ferroelectric LiNbO3 in R3c, interstitial W
functional: DFT (r2SCAN)
W–O nearest-neighbour bond length for charge 0: 2.10 angstrom

B-Ta2O5, W_{i}
functional: DD-RSH-CAM
W–O nearest-neighbour bond length for charge +6: 1.80 angstrom
W–O nearest-neighbour bond length for charge +5: 1.81 angstrom
W–O nearest-neighbour bond length for charge +4: 1.91 angstrom
W–O nearest-neighbour bond length for charge +3: 2.03 angstrom
W–O nearest-neighbour bond length for charge +2: 1.98 angstrom
W–O nearest-neighbour bond length for charge +1: 2.04 angstrom

lead zirconium titanium oxide (Pb2ZrTiO6) in R3m, W_{Zr}
functional: DD-RSH-CAM
W–O nearest-neighbour bond length for charge +2: 1.80 angstrom
off-centre displacement of the W atom at charge +2: 0.11 angstrom
W–O nearest-neighbour bond length for charge +1: 1.77 angstrom
off-centre displacement of the W atom at charge +1: 0.12 angstrom
W–O nearest-neighbour bond length for charge 0: 1.93 angstrom
off-centre displacement of the W atom at charge 0: 0.14 angstrom

ZnInGaO4 in R3m, W on Zn's site
functional: DD-RSH-CAM
remark: this charge state isn't settled
W–O nearest-neighbour bond length for charge +4: 1.77 angstrom
off-centre displacement of the W atom at charge +4: 0.02 angstrom
W–O nearest-neighbour bond length for charge +3: 1.81 angstrom
off-centre displacement of the W atom at charge +3: 0.10 angstrom
W–O nearest-neighbour bond length for charge +2: 1.92 angstrom
off-centre displacement of the W atom at charge +2: 0.14 angstrom

yttrium aluminum garnet (Y3Al5O12), W_{i}
functional: DFT (r2SCAN)
remark: this charge state isn't settled
W–O nearest-neighbour bond length for charge +3: 2.01 angstrom
W–O nearest-neighbour bond length for charge +2: 2.00 angstrom

tetragonal BaTiO3 in P4mm, W on Ba's site
functional: hybrid DFT (HSE06)
remark: the perfect host is probably unstable at 0 K; this charge state isn't settled
W–O nearest-neighbour bond length for charge +4: 1.82 angstrom
off-centre displacement of the W atom at charge +4: 1.03 angstrom
W–O nearest-neighbour bond length for charge +3: 1.79 angstrom
off-centre displacement of the W atom at charge +3: 1.06 angstrom
W–O nearest-neighbour bond length for charge +2: 1.97 angstrom
off-centre displacement of the W atom at charge +2: 1.01 angstrom

hafnium zirconium oxide (HfZrO4) in Cmmm, W_{Hf}
functional: DFT (r2SCAN)
W–O nearest-neighbour bond length for charge 0: 2.03 angstrom
off-centre displacement of the W atom at charge 0: 0.00 angstrom
W–O nearest-neighbour bond length for charge -1: 2.10 angstrom
off-centre displacement of the W atom at charge -1: 0.00 angstrom

Cu2O in Pn-3m, W on Cu's site
functional: hybrid DFT (HSE06)
W–O nearest-neighbour bond length for charge +2: 1.88 angstrom
off-centre displacement of the W atom at charge +2: 0.23 angstrom
W–O nearest-neighbour bond length for charge +1: 1.72 angstrom
off-centre displacement of the W atom at charge +1: 0.33 angstrom
W–O nearest-neighbour bond length for charge 0: 1.73 angstrom
off-centre displacement of the W atom at charge 0: 0.48 angstrom